1. RuB2 on top of 6H-SiC(0001): r²SCAN specific interfacial energy 1.84 J/m2